First-principles data

Calculations on Mg2NiAl3 (P63/mmc) with r²SCAN yield a near-Fermi-level density of states (DOS, window half-width ≈ 0.4 eV) of 0.292 states/eV per atom. With PBEsol, we obtain for a neutral N vacancy (next to 5 Ti and 1 V) in ZrTi6VN4 (Amm2) (24-atom cell, from the pure elements) an E_form of 4.7 eV. Calculations on rhombohedral titanium aluminum nitride Ti2AlN (No. 160) with r²SCAN yield a lattice parameter along the a axis of 2.968 Å and a unit-cell edge length c of 20.57 Å. Calculations on a Sn_Ga center (next to 8 Ga and 4 Hf) in tetragonal intermetallic HfZrGa6 (No. 123) (1 in 24) with PET-OMat-S (machine-learned potential) yield an energy of substitution of 0.8 eV. Calculations on a neutral Zn_In center (site 2 of 2) in triclinic indium zinc bromide InZnBr3 (No. 1) (30-atom cell) with r²SCAN yield a total spin moment per cell of 0.999 Bohr magnetons and a maximum local spin moment of 0.357 Bohr magnetons. With HSE06, we obtain for orthorhombic scandium nickel platinum selenide Sc2NiPtSe7 (No. 74) a calculated band gap of 0.0 eV. Calculations on a Be_Sn center in K2NiF4-type SnBa2O4 (1 in 5) with PBEsol yield a total spin moment per cell of 2 Bohr magnetons and a maximum local spin moment of 0.372 Bohr magnetons. Calculations on the (110) surface of Heusler TiPd2Sn (Fm-3m) (9.0 Å film) with TM yield a work function Φ of 4.4 eV. With r²SCAN, we obtain for the (001) surface of CaCoF4 (I41/a) (10.9 Å film) a maximum local spin moment of 2.638 Bohr magnetons. With BLYP, we obtain for a (110) film of Ir2Co2NiAl5 (about 8 Å thick ({101} on the underlying tetragonal axes), with Pt for the outermost Al) a near-Fermi-level density of states (DOS, window half-width ≈ 0.2 eV) of 0.628 states/eV per atom, a spin polarisation near the Fermi level of -17.28 % and a maximum local spin moment of 1.158 Bohr magnetons. With PBEsol, we obtain for a neutral Hf interstitial in HfAgZn (P4/nmm) (24-atom cell) a near-Fermi-level density of states (DOS, window half-width ≈ 0.4 eV) of 0.514 states/eV per atom. Calculations on tetragonal intermetallic Ta5Ti6NbAl12 (No. 139) with BEEF-vdW (remark: doubtful: it includes the strain energy of another functional's geometry) yield an E_mix (ref. TiNbAl2 and TaTiAl2, both P4/mmm) of 0.991 meV atom⁻¹. With PBEsol, we obtain for monoclinic intermetallic BaCa3Al8 (No. 8) a near-Fermi-level density of states (DOS, window half-width ≈ 0.4 eV) of 0.515 states/eV per atom. Calculations on the (100) surface of SrCa2Pd2 (P4/mbm) (11.8 Å film) with r²SCAN yield a γ_surf of 0.7 J m-2. With r2SCAN+rVV10+SOC, we obtain for a Ge_Al center in Heusler AlRu2Nb (1 in 8) an energy of substitution of 1.2 eV. Calculations on monoclinic cobalt phosphide Co2P (No. 8) with PBEsol yield a total spin moment per cell of 9.295 Bohr magnetons and a maximum local spin moment of 0.919 Bohr magnetons. With PBEsol, we obtain for Ga6AlSb7 (Imm2) a calculated HOMO-LUMO gap of 0.175 eV. With r²SCAN, we obtain for a S_O center (site 3 of 4) in orthorhombic yttrium bismuth oxide Y3BiO7 (No. 63) (1 in 28) a lattice parameter along the a axis of 7.697 Å, a lattice parameter b of 10.71 Å, a unit-cell edge length c of 7.621 Å, an avg. dopant–NN distance (4 neighbors) of 2.572 Å and a change in average atomic volume of 3.051 %. With PBEsol, we obtain for LaPtBN (P4/nmm) a min. optical phonon freq. at Γ (imag. as negative) of 61.27 cm-1. Calculations on monoclinic HgGeSe(100) surface (No. 11) (3.9 Å film) with HISS+SOC yield a valence band maximum below the vacuum level of 5.3 eV. With LDA, we obtain for an Ag_Ti center in cubic intermetallic TiMoMn4 (No. 216) (1 in 4) a near-Fermi-level density of states (DOS, window half-width ≈ 0.4 eV) of 1.351 states/eV per atom. Calculations on tetragonal niobium nitride Nb4N5 (No. 87) with r2SCAN+SOC yield a near-Fermi-level density of states (DOS, window half-width ≈ 0.2 eV) of 0.201 states/eV per atom. With optB88-vdW, we obtain for a neutral Ba interstitial in BaIrZnIn (R3m) (32-atom cell) a near-Fermi-level density of states (DOS, window half-width ≈ 0.4 eV) of 0.596 states/eV per atom. With r²SCAN, we obtain for orthorhombic intermetallic ZrAgZn2 (No. 63) a near-Fermi-level density of states (DOS, window half-width ≈ 0.4 eV) of 0.474 states/eV per atom.